Formula  Symmetry  Theory  r2SCAN-calculated energy of nondissociative adsorption of H2O [eV]
(001) Zn4Zr3Mg surface  I4/mmm  r2SCAN  -0.84
(11-1) Sn2CuSb3 surface  Cc  r2SCAN  -0.58
(10-1) RuMnAs2 surface  P21/m  r2SCAN  -0.73
(001) TlNbTi2 surface  Cmcm  r2SCAN  -0.90